Calculated properties

rhombohedral La2AgAu [R3m, rhombohedral] | PET-MAD-S 1.6 (machine-learned potential) | single-crystal elastic constant C44: 22.61 GPa | polycrystalline Poisson's ratio ν (Hill average): 0.370 | longitudinal wave velocity of the polycrystalline aggregate: 3.135 km s⁻¹ | polycrystalline shear wave velocity: 1.422 km s⁻¹ | Debye temperature from elastic constants: 153.1 K
orthorhombic PtCu2 [Cmcm, orthorhombic] | WC | electronic DOS in a window of about ±0.2 eV centered on the Fermi energy: 0.373 states/eV per atom